DFT results

[HISS] O vacancy near the Al2O3/As-terminated GaAs(001) interface, 4.0 Å into the amorphous Al2O3 from interface 1, the upper As-terminated (001) face of GaAs against Al2O3, at a site bonded to 3 Al (remark: one site in one model; one charge is only metastable; not converged with the cell's size; the same calculation in HSE06 missed its lab check): Fermi level position above the GaAs VBM where the stable charge state changes between +1 and 0 = -0.30 eV
[HISS] As vacancy close to the GaAs(110)/HfO2 interface, 3.1 Å into the GaAs from interface 1, the upper (110) face of GaAs against HfO2, at a site bonded to 4 Ga (remark: one site in one model; the defect moves or rebonds away from this site; the same calculation in HSE06 missed its lab check): Fermi level position above the GaAs VBM where the stable charge state changes between +1 and -1 = 0.86 eV